When Al(CH3)2Cl* + ZrI4* → Al(CH3)2ClI* + ZrI3* on the Al-terminated (110) surface of D0₂₃ ZrAl3 is calculated with optB88-vdW//rev-vdW-DF2 (remark: this method puts whole depositions too far uphill), the reaction energy with each species adsorbed separately is 0.51 eV.
We ran rev-vdW-DF2 on the reaction Ni(Me-amd)* → Ni(CH3NC(CH3)NCH2)* + H* on Ni/Si-terminated NiSi(010) (axes b < a < c) (Me-amd: N,N'-dimethylacetamidinate) (remark: this method puts whole depositions too far uphill) and found that its reaction energy with each species adsorbed separately is -0.53 eV.
We ran RPBE//rev-vdW-DF2 on the reaction of adsorbed SiI with adsorbed H to give adsorbed HI and adsorbed Si on the (110) surface of CoSi2 terminated by both Co and Si (remark: not checked against measurements) and found that its reaction energy with each species adsorbed separately is 1.38 eV.
When AlH2F(ads) → AlH2(ads) + F(ads) on RuAl(110) with mixed Al/Ru termination is calculated with rev-vdW-DF2 (remark: this method puts whole depositions too far uphill), the reaction energy with each species adsorbed separately is 1.52 eV.
When the reaction In (adatom) + Si (top layer) → In (top layer) + Si (adatom) (an adatom's exchange into the top layer) on clean Si(001)-2×1, strained by +3.0% in its plane (2.51 nm² cell) is calculated with RPBE//r2SCAN+rVV10 (remark: not checked against measurements; a bare dimer is flat rather than buckled in some state; its electronic state is in doubt; on this stretched face a flat dimer may be lower), the reaction energy is 0.96 eV and the reaction energy to the product, at the best site found is 0.82 eV.
When CH3CHCHC(CH3)O* → CH3CCHC(CH3)O* + H*, Al/Cu-terminated η2-CuAl(001), axes b < c < a is calculated with r2SCAN+rVV10//rev-vdW-DF2 (remark: not checked against measurements), the reaction energy with each species adsorbed separately is 0.99 eV.
When the reaction Si-C + CH3OH → Si-OCH3 + H-C of one molecule with one Si-C bond in amorphous silicon oxycarbide with 9% C and no H (modelled as Si42C10O64) (mean over 3 typical bonds) is calculated with rev-vdW-DF2 on r2SCAN+rVV10 geometries (remark: the same calculation in r2SCAN+rVV10 missed its lab check on reaction energies; the glass is a bond-switching model), the overall reaction energy from the free gas molecule and guest-free glass to the product (negative if downhill) is 0.90 eV.
We ran RPBE//r2SCAN+rVV10 on the etch step (*Ge)(*Si)(*SiF)SiF + F(g) → (*Si)(*SiF)SiF2 + *Ge• (F• breaking the Si-Ge back bond, from the Si side; Ge in place of one of the site's Si neighbours) on Si(100)-(2×1), with one F on each dimer atom (1.18 nm² cell) (remark: not checked against measurements; its electronic state is in doubt) and found that its energy of reaction, separated reactants to product is -3.50 eV.
We ran optB88-vdW//rev-vdW-DF2 on dissociation of adsorbed O2 into 2 adsorbed O on Ru(10-15) precovered with 1.2 2,3-dimethylbutadiene per nm² (1.69 nm² cell, dmbd: 2,3-dimethylbutadiene) (remark: not checked against measurements; an adsorbed state may be short-lived; it may split as it lands) and found that its reaction energy with each species adsorbed separately is -3.66 eV.
We ran rev-vdW-DF2//r2SCAN+rVV10 on the etch step (*N)(*O)2Si(NH2) + HCl(g) → (*O)2SiCl(NH2) + *NH (HCl breaking the Si-N back bond) on amorphous Si2N2O with 1.7 NH2, 3.4 OH and 3.4 NH per nm² (at the Si that starts bonded to O at 1.63, O at 1.64, N at 1.71 and N at 1.72 Å, whose 1.72 Å bond breaks, 1.18 nm² cell) (remark: not checked against measurements; its edge-sharing tetrahedra may be unusually reactive; one patch of a glass that a learned potential made; one site of one small amorphous model; the surface is metastable, as it has a lower form) and found that its relative energy of the product (separated reactants = 0) is 0.14 eV.
We ran rev-vdW-DF2 on AlCl3* → AlCl2* + Cl* on Rh(100) (remark: this method puts whole depositions too far uphill) and found that its reaction energy with each species adsorbed separately is -0.44 eV.
We ran optB88-vdW//rev-vdW-DF2 on the reaction COOH* → CO* + OH* on Si/Ti-terminated C54-TiSi2(131) (axes a < b < c) (remark: not checked against measurements) and found that its reaction energy with each species adsorbed separately is -1.32 eV.
When the reaction SiH3Cl* → SiH2Cl* + H* on Si-terminated Mo3Si(110) precovered with 3.7 PF3 per nm² (1.35 nm² cell) is calculated with r2SCAN+rVV10//rev-vdW-DF2 (remark: not checked against measurements; the layer rearranges into a higher form than its reference, and a lower one may exist), the reaction energy with each species adsorbed separately is -0.06 eV.
When the reaction Si-H + NH3 → Si-NH2 + H2 of one molecule with one Si-H bond in amorphous hydrogenated silicon-rich nitride (SiN:H) with 13 atomic percent hydrogen (simulation cell Si52N56H16) (at one 1.49 Å bond picked for a low product, with the attacked Si bonded to 1 H, 2 N and 1 Si, and the leaving H to 1 Si) is calculated with PBE0-D3(BJ) on r2SCAN+rVV10 geometries (remark: the same calculation in r2SCAN+rVV10 missed its lab check on reaction energies; the glass is a bond-switching model), the E_products − E_reactants (free molecule and empty glass as reactants, byproduct removed to the gas phase) is -0.79 eV.
We ran r2SCAN+rVV10//rev-vdW-DF2 on the reaction cyclo[CCHCHCHCH]* → CHCHCHCHC* on Si-terminated hexagonal MoSi2(10-11) (remark: not checked against measurements) and found that its reaction energy with each species adsorbed separately is -0.27 eV.
We ran rev-vdW-DF2 on r2SCAN+rVV10 geometries on the reaction Si-O + H2S → Si-SH + H-O of one molecule with one Si-O bond in Si22C22O33H66 model of organosilicate glass (SiCOH) with a methyl-to-silicon ratio of 1 (at one 1.65 Å bond in a bridge with Si–O–Si angle 128°, chosen for an energetically low product, nearest neighbours 3 O and 1 C for the attacked Si and 2 Si for the leaving O) (remark: the same calculation in r2SCAN+rVV10 missed its lab check on reaction energies; the glass is a bond-switching model) and found that its overall reaction energy from the free gas molecule and guest-free glass to the product (negative if downhill) is 0.03 eV.
When the surface step NH3* + Br* ⟶ NH2* + HBr* on Mo5Si3(110) terminated by Si is calculated with RPBE//rev-vdW-DF2 (remark: not checked against measurements), the reaction energy with each species adsorbed separately is 1.07 eV.
When the reaction Sn-O + CH3OH → Sn-OCH3 + H-O of one molecule with one Sn-O bond in amorphous SnO2 (mean over 3 typical bonds) is calculated with r2SCAN+rVV10 (remark: this method missed its lab check on reaction energies; a learned potential made the glass; the search is unsure in glasses with a metal; many such bonds gave no path; at some sites the attacked bond doesn't fully break; at some sites it includes a lasting rearrangement of the glass), the overall reaction energy from the free gas molecule and guest-free glass to the product (negative if downhill) is 2.85 eV.
We ran r2SCAN+rVV10 on the reaction N-Zr(NEtMe)3* + NH3 + NH3 → N-Zr(NH2)(NEtMe)2* + HNEtMe + NH3 (co-reactant's ligand exchange; following N-H* + Zr(NEtMe)4 → N-Zr(NEtMe)3* + HNEtMe; the grafted Zr is bonded to one NH and one NH2 of the surface) on β-Si3N4(0001) with 6.0 NH2 and 6.0 NH per nm² (1.50 nm² cell) (remark: not checked against measurements) and found that its ΔE_rxn (separated reactants → separated products) is 0.17 eV, its overall reaction energy at the most favourable site found (isolated reactants → isolated products) is -0.15 eV, its energy of reaction with all products still adsorbed, relative to the isolated reactants is -0.40 eV and its desorption energy for both volatile products is 0.57 eV.
When the reaction Ga-O + H2O → Ga-OH + H-O of one molecule with one Ga-O bond in InGaZnO4 with an amorphous structure (min. found across such bonds) is calculated with rev-vdW-DF2 on r2SCAN+rVV10 geometries (remark: the same calculation in r2SCAN+rVV10 missed its lab check on reaction energies; a learned potential made the glass; the search is unsure in glasses with a metal; the attacked bond doesn't fully break), the overall reaction energy from the free gas molecule and guest-free glass to the product (negative if downhill) is -0.90 eV.
We ran rev-vdW-DF2 on CH3F* → CH3* + F* on Co(0001) (remark: not checked against measurements) and found that its reaction energy with each species adsorbed separately is -1.21 eV.
We ran r2SCAN+rVV10//rev-vdW-DF2 on the reaction SiH4* → SiH3* + H* on Si-terminated PtSi(011) (axes b < a < c) precovered with 17.7 Pt per nm² (surface cell area 1.58 nm²) (remark: not checked against measurements; an adsorbed state may be short-lived; it may split as it lands; a bond is so stretched that an adsorbate may be little more than its pieces) and found that its reaction energy with each species adsorbed separately is -2.02 eV.
We ran HSE06-D3(BJ)//r2SCAN+rVV10 on the ligand transfer F* + Si(CH3)3(OCH3) → OCH3* + SiF(CH3)3, which hands OCH3 to a top Al atom (originally bonded to 3 O and 3 F) on fluorinated α-Al2O3(0001) with 15.3 F/nm² (1.37 nm² surface cell) (remark: not checked against measurements; a surface atom is also pulled from its site) and found that its energy of the adsorbed products relative to the separated reactants, before desorption is 1.34 eV.
When the reaction SiH4* → SiH3* + H* on Ru/Si-terminated CsCl-type RuSi(110) with 2.1 trimethylenemethane (tmm) per nm² preadsorbed (0.97 nm² cell, tmm: trimethylenemethane) is calculated with optB88-vdW//rev-vdW-DF2 (remark: not checked against measurements; it may split as it lands), the reaction energy with each species adsorbed separately is -0.16 eV.